Crystal, Symmetry, Theory, La 5d orbital occupancy per atom, La 5d-band center vs. E_F (occupied states) [eV], La 4f orbital occupancy per atom, La 4f-band center vs. E_F (occupied states) [eV], Ag 4d orbital occupancy per atom, Ag 4d-band center vs. E_F (occupied states) [eV]
La₅Mg₄Ag, "P4/mmm, no. 123", r2SCAN, 2.7, -1.17, 0.1, -0.73, 9.7, -5.00